Relaxed structures from a DFT study of the etch step (*Si)(*SiH)2Si• + FNO(g) → (*Si)(*SiH)2SiF + NO(g) (the dangling bond taking F from FNO) on Si(110), with one H on each top Si atom

They can include metastable forms, forms that only their symmetry keeps from distorting, and reference structures, such as a clean host or a free molecule. Many lattices were held, and may come from another functional. Learned potentials proposed many of the starting structures, and made any amorphous part.

A slab (1 F, 23 H, 1 N, 1 O and 60 Si atoms, net moment 1 μB), relaxed in r2SCAN+rVV10 with the first 24 atoms held:
86
Lattice="11.531 0 0 0 10.8715 0 0 0 27.5" pbc="T T F"
H 0 0.874 6
H 3.844 0.874 6
H 7.687 0.874 6
H 1.922 3.203 6
H 5.766 3.203 6
H 9.609 3.203 6
H 0 6.309 6
H 3.844 6.309 6
H 7.687 6.309 6
H 1.922 8.639 6
H 5.766 8.639 6
H 9.609 8.639 6
Si 0 0 7.214
Si 3.844 0 7.214
Si 7.687 0 7.214
Si 1.922 4.077 7.214
Si 5.766 4.077 7.214
Si 9.609 4.077 7.214
Si 0 5.436 7.214
Si 3.844 5.436 7.214
Si 7.687 5.436 7.214
Si 1.922 9.513 7.214
Si 5.766 9.513 7.214
Si 9.609 9.513 7.214
Si 0.002 1.361 9.124
Si 3.843 1.359 9.128
Si 7.687 1.359 9.127
Si 1.923 2.718 9.126
Si 5.765 2.715 9.125
Si 9.609 2.715 9.124
Si 0.001 6.795 9.124
Si 3.844 6.795 9.127
Si 7.686 6.797 9.123
Si 1.923 8.153 9.126
Si 5.764 8.155 9.127
Si 9.609 8.153 9.125
Si 0.003 0.003 11.041
Si 3.844 0.003 11.048
Si 7.686 0 11.045
Si 1.922 4.074 11.046
Si 5.764 4.079 11.043
Si 9.611 4.074 11.04
Si 0.001 5.433 11.039
Si 3.841 5.435 11.047
Si 7.69 5.432 11.036
Si 1.923 9.515 11.04
Si 5.763 9.515 11.045
Si 9.611 9.519 11.036
Si -0.001 6.796 12.949
Si 7.692 6.811 12.936
Si 9.617 8.16 12.949
Si 3.832 1.349 12.98
Si 0.002 1.356 12.964
Si 7.698 1.351 12.971
Si 1.92 2.721 12.968
Si 5.765 2.692 12.952
Si 9.614 2.717 12.959
Si 3.841 6.796 12.963
Si 1.918 8.154 12.954
Si 5.763 8.155 12.963
Si 5.776 4.171 14.771
Si 7.727 5.455 14.847
Si 1.908 4.076 14.886
Si 9.624 4.084 14.867
Si 0.004 5.438 14.859
Si 3.815 5.434 14.885
Si 1.919 9.509 14.867
Si 5.766 9.514 14.876
Si 9.614 9.512 14.864
Si 3.839 10.847 14.888
Si 7.692 10.849 14.877
Si 0.002 10.856 14.87
H 3.829 0.836 16.103
H 7.712 0.842 16.093
H -0.001 0.855 16.084
H 1.863 3.211 16.097
H 9.61 3.223 16.086
H 3.877 6.296 16.1
H 7.669 6.304 16.073
H 11.525 6.311 16.071
H 1.909 8.627 16.074
H 5.773 8.633 16.082
H 9.616 8.63 16.071
N 5.908 3.124 16.312
F 4.378 3.143 16.83
O 6.692 3.175 17.207

A slab (1 F, 23 H, 1 N, 1 O and 60 Si atoms, net moment 1 μB), relaxed in r2SCAN+rVV10 with the first 24 atoms held:
86
Lattice="11.531 0 0 0 10.8715 0 0 0 27.5" pbc="T T F"
H 0 0.874 6
H 3.844 0.874 6
H 7.687 0.874 6
H 1.922 3.203 6
H 5.766 3.203 6
H 9.609 3.203 6
H 0 6.309 6
H 3.844 6.309 6
H 7.687 6.309 6
H 1.922 8.639 6
H 5.766 8.639 6
H 9.609 8.639 6
Si 0 0 7.214
Si 3.844 0 7.214
Si 7.687 0 7.214
Si 1.922 4.077 7.214
Si 5.766 4.077 7.214
Si 9.609 4.077 7.214
Si 0 5.436 7.214
Si 3.844 5.436 7.214
Si 7.687 5.436 7.214
Si 1.922 9.513 7.214
Si 5.766 9.513 7.214
Si 9.609 9.513 7.214
Si 3.846 1.36 9.128
Si 7.686 1.359 9.128
Si 11.529 1.361 9.122
Si 1.923 2.715 9.123
Si 5.766 2.718 9.131
Si 9.606 2.715 9.121
Si 3.847 6.799 9.121
Si 7.686 6.793 9.133
Si 11.53 6.797 9.122
Si 1.922 8.152 9.12
Si 5.769 8.156 9.127
Si 9.606 8.154 9.129
Si 3.849 -0.001 11.046
Si 11.53 0.001 11.035
Si 1.922 4.077 11.037
Si 9.609 4.073 11.035
Si 3.842 5.435 11.033
Si 11.528 5.431 11.032
Si 1.922 9.522 11.025
Si 5.772 9.514 11.048
Si 9.606 9.517 11.046
Si 7.687 0.01 11.053
Si 5.761 4.08 11.053
Si 7.688 5.429 11.054
Si 0.009 1.36 12.948
Si 1.932 2.713 12.948
Si 3.836 6.816 12.928
Si 11.527 6.8 12.936
Si 1.907 8.156 12.925
Si 3.845 1.341 12.978
Si 7.695 1.362 12.984
Si 5.77 2.714 12.972
Si 9.62 2.719 12.951
Si 7.674 6.787 12.972
Si 5.765 8.16 12.972
Si 9.603 8.159 12.967
Si 1.921 4.083 14.847
Si 9.731 4.082 14.845
Si 0.061 5.445 14.842
Si 3.762 5.489 14.842
Si 1.902 9.49 14.84
Si 5.762 9.516 14.887
Si 9.616 9.541 14.874
Si 3.817 10.822 14.882
Si 0.01 10.87 14.853
Si 7.681 10.865 14.892
Si 5.42 3.89 14.99
Si 8.055 5.666 15.009
N 6.78 4.691 15.77
H 8.392 6.7 16.018
H 1.882 8.609 16.046
H 3.741 0.752 16.131
H 0.03 0.866 16.069
H 7.676 0.876 16.097
F 4.974 2.785 16.06
H 1.942 3.243 16.079
H 9.68 3.252 16.084
H 0.037 6.302 16.064
H 3.783 6.323 16.08
H 5.778 8.624 16.085
H 9.655 8.696 16.102
O 6.983 4.477 17.041

A slab (1 F, 23 H, 1 N, 1 O and 60 Si atoms, net moment 1 μB), relaxed in r2SCAN+rVV10 with the first 24 atoms held:
86
Lattice="11.531 0 0 0 10.8715 0 0 0 27.5" pbc="T T F"
H 0 0.874 6
H 3.844 0.874 6
H 7.687 0.874 6
H 1.922 3.203 6
H 5.766 3.203 6
H 9.609 3.203 6
H 0 6.309 6
H 3.844 6.309 6
H 7.687 6.309 6
H 1.922 8.639 6
H 5.766 8.639 6
H 9.609 8.639 6
Si 0 0 7.214
Si 3.844 0 7.214
Si 7.687 0 7.214
Si 1.922 4.077 7.214
Si 5.766 4.077 7.214
Si 9.609 4.077 7.214
Si 0 5.436 7.214
Si 3.844 5.436 7.214
Si 7.687 5.436 7.214
Si 1.922 9.513 7.214
Si 5.766 9.513 7.214
Si 9.609 9.513 7.214
Si -0.001 1.359 9.126
Si 3.843 1.358 9.128
Si 7.688 1.359 9.127
Si 1.922 2.716 9.126
Si 5.765 2.714 9.121
Si 9.609 2.717 9.126
Si 0 6.795 9.125
Si 3.844 6.797 9.124
Si 7.687 6.796 9.126
Si 1.921 8.154 9.126
Si 5.766 8.155 9.127
Si 9.61 8.153 9.126
Si -0.001 0.001 11.044
Si 3.845 -0.001 11.046
Si 7.689 0 11.045
Si 1.921 4.076 11.043
Si 5.765 4.081 11.033
Si 9.609 4.077 11.043
Si 0 5.434 11.041
Si 3.842 5.436 11.039
Si 7.688 5.435 11.042
Si 1.921 9.515 11.041
Si 5.768 9.513 11.046
Si 9.609 9.511 11.043
Si 5.767 2.706 12.94
Si 3.844 6.804 12.95
Si 0 1.358 12.964
Si 3.84 1.354 12.969
Si 7.695 1.356 12.967
Si 1.922 2.718 12.961
Si 9.612 2.721 12.963
Si 0 6.793 12.958
Si 7.685 6.792 12.961
Si 9.61 8.15 12.96
Si 1.918 8.155 12.956
Si 5.768 8.158 12.968
Si 5.762 4.122 14.806
Si 1.921 4.083 14.871
Si 9.619 4.079 14.879
Si 0.003 5.43 14.869
Si 3.831 5.441 14.861
Si 7.704 5.431 14.882
Si 1.922 9.516 14.867
Si 5.766 9.525 14.879
Si 9.61 9.516 14.868
Si 0 10.857 14.87
Si 3.84 10.86 14.882
Si 7.691 10.861 14.878
H 0 0.856 16.084
H 3.824 0.856 16.095
H 7.711 0.858 16.09
H 1.929 3.217 16.087
H 9.629 3.205 16.088
H 0.005 6.303 16.081
H 3.865 6.298 16.084
H 7.677 6.308 16.09
H 1.917 8.637 16.075
H 5.768 8.646 16.087
H 9.613 8.641 16.079
O 5.679 3.066 16.173
N 6.635 3.246 17.097
F 6.314 2.307 18.074

A slab (1 F, 23 H, 1 N, 1 O and 60 Si atoms, net moment 1 μB), relaxed in r2SCAN+rVV10 with the first 24 atoms held:
86
Lattice="11.531 0 0 0 10.8715 0 0 0 27.5" pbc="T T F"
H 0 0.874 6
H 3.844 0.874 6
H 7.687 0.874 6
H 1.922 3.203 6
H 5.766 3.203 6
H 9.609 3.203 6
H 0 6.309 6
H 3.844 6.309 6
H 7.687 6.309 6
H 1.922 8.639 6
H 5.766 8.639 6
H 9.609 8.639 6
Si 0 0 7.214
Si 3.844 0 7.214
Si 7.687 0 7.214
Si 1.922 4.077 7.214
Si 5.766 4.077 7.214
Si 9.609 4.077 7.214
Si 0 5.436 7.214
Si 3.844 5.436 7.214
Si 7.687 5.436 7.214
Si 1.922 9.513 7.214
Si 5.766 9.513 7.214
Si 9.609 9.513 7.214
Si 0 1.359 9.126
Si 3.843 1.358 9.128
Si 7.688 1.358 9.128
Si 1.922 2.716 9.126
Si 5.765 2.713 9.12
Si 9.609 2.716 9.126
Si 0 6.795 9.126
Si 3.843 6.798 9.124
Si 7.687 6.798 9.124
Si 1.921 8.155 9.126
Si 5.765 8.155 9.127
Si 9.61 8.154 9.126
Si 0 0.002 11.045
Si 3.843 0.001 11.049
Si 7.688 0.001 11.048
Si 1.922 4.075 11.043
Si 5.766 4.081 11.029
Si 9.61 4.076 11.043
Si 0.001 5.433 11.041
Si 3.843 5.435 11.037
Si 7.689 5.435 11.038
Si 1.921 9.514 11.043
Si 5.766 9.515 11.047
Si 9.61 9.514 11.043
Si 5.766 2.712 12.938
Si 0.001 1.359 12.965
Si 3.841 1.357 12.972
Si 7.692 1.357 12.971
Si 1.923 2.72 12.964
Si 9.61 2.719 12.964
Si 0.001 6.789 12.959
Si 3.846 6.796 12.952
Si 7.685 6.797 12.952
Si 1.92 8.149 12.955
Si 9.613 8.149 12.956
Si 5.765 8.159 12.968
Si 5.768 4.123 14.81
Si 1.922 4.085 14.875
Si 9.613 4.084 14.875
Si 0.002 5.428 14.873
Si 3.833 5.442 14.873
Si 7.703 5.444 14.874
Si 1.922 9.512 14.864
Si 5.766 9.523 14.882
Si 9.611 9.512 14.864
Si 0.001 10.854 14.867
Si 3.839 10.858 14.882
Si 7.693 10.857 14.88
H 3.81 0.845 16.101
H 7.722 0.845 16.099
H 0 0.851 16.084
O 5.779 2.918 16.061
H 1.929 3.215 16.09
H 9.606 3.215 16.09
H 0.001 6.304 16.084
H 3.852 6.321 16.078
H 7.684 6.322 16.08
H 1.917 8.637 16.075
H 5.766 8.642 16.089
H 9.615 8.638 16.076
N 5.818 3.129 17.361
F 5.75 4.552 17.534

A slab (1 F, 23 H, 1 N, 1 O and 60 Si atoms, net moment 1 μB), relaxed in r2SCAN+rVV10 with the first 24 atoms held:
86
Lattice="11.531 0 0 0 10.8715 0 0 0 27.5" pbc="T T F"
H 0 0.874 6
H 3.844 0.874 6
H 7.687 0.874 6
H 1.922 3.203 6
H 5.766 3.203 6
H 9.609 3.203 6
H 0 6.309 6
H 3.844 6.309 6
H 7.687 6.309 6
H 1.922 8.639 6
H 5.766 8.639 6
H 9.609 8.639 6
Si 0 0 7.214
Si 3.844 0 7.214
Si 7.687 0 7.214
Si 1.922 4.077 7.214
Si 5.766 4.077 7.214
Si 9.609 4.077 7.214
Si 0 5.436 7.214
Si 3.844 5.436 7.214
Si 7.687 5.436 7.214
Si 1.922 9.513 7.214
Si 5.766 9.513 7.214
Si 9.609 9.513 7.214
Si 0 1.359 9.126
Si 3.843 1.358 9.128
Si 7.688 1.358 9.128
Si 1.922 2.716 9.126
Si 5.766 2.714 9.12
Si 9.609 2.716 9.126
Si 0 6.795 9.126
Si 3.843 6.798 9.124
Si 7.688 6.798 9.124
Si 1.921 8.154 9.126
Si 5.765 8.155 9.128
Si 9.61 8.154 9.126
Si -0.001 0.001 11.045
Si 3.843 0.001 11.049
Si 7.687 0.001 11.048
Si 1.922 4.075 11.043
Si 5.765 4.082 11.029
Si 9.609 4.075 11.043
Si 0 5.432 11.041
Si 3.842 5.435 11.037
Si 7.689 5.435 11.039
Si 1.921 9.514 11.042
Si 5.766 9.515 11.047
Si 9.609 9.513 11.043
Si 5.765 2.711 12.936
Si 0 1.359 12.966
Si 3.839 1.356 12.973
Si 7.691 1.357 12.972
Si 1.921 2.719 12.964
Si 9.609 2.72 12.964
Si 0 6.789 12.959
Si 3.846 6.799 12.95
Si 7.684 6.796 12.954
Si 9.611 8.149 12.957
Si 1.919 8.15 12.955
Si 5.766 8.16 12.969
Si 5.76 4.123 14.806
Si 1.919 4.085 14.875
Si 9.61 4.084 14.877
Si -0.001 5.429 14.874
Si 3.827 5.446 14.872
Si 7.698 5.441 14.877
Si 1.922 9.512 14.865
Si 5.766 9.523 14.883
Si 9.61 9.512 14.866
Si 0.001 10.853 14.868
Si 3.838 10.858 14.884
Si 7.693 10.858 14.882
H 0 0.85 16.084
H 3.812 0.845 16.103
H 7.72 0.848 16.099
O 5.75 2.918 16.058
H 1.931 3.216 16.09
H 9.608 3.211 16.089
H 0 6.304 16.084
H 3.848 6.322 16.079
H 7.674 6.318 16.084
H 1.916 8.635 16.075
H 5.767 8.643 16.09
H 9.615 8.637 16.077
N 5.667 3.139 17.354
F 5.729 4.563 17.519
